[MACE-MPA-0 (machine-learned potential)] Sc4Si3Ge (space group Cm): aggregate shear-wave velocity VS = 4.283 km/s, ΘD (elastic) = 533.8 K
[PBEsol] Cu3AgZn2Sn2S8 (space group P1): aggregate shear-wave velocity VS = 2.293 km/s, ΘD (elastic) = 281.9 K
[PET-OMat-S (machine-learned potential)] Ca2GdYLi4Pb4 (space group C2/m): aggregate shear-wave velocity VS = 2.047 km/s, ΘD (elastic) = 228.4 K
[PET-MAD-S 1.6 (machine-learned potential)] TiCu3AgAl (space group Amm2): aggregate shear-wave velocity VS = 2.410 km/s, ΘD (elastic) = 337.0 K